Simulation summary

monoclinic Fe₂Y₂CP₂ (C2/m); DFT-r2SCAN; P-site Vzz: 2.91 ×10²¹ V/m²; ηQ(P): 0.30
hexagonal SnMg₂N (P6₃/mmc); DFT-r2SCAN; Mg-site Vzz: 1.61 ×10²¹ V/m²; ηQ(Mg): 0.00; size of the Mg NMR quadrupolar coupling CQ: 7.73 MHz; highest pure quadrupole resonance frequency of magnesium: 2.32 MHz; Sn-site Vzz: -24.5 ×10²¹ V/m²; ηQ(Sn): 0.00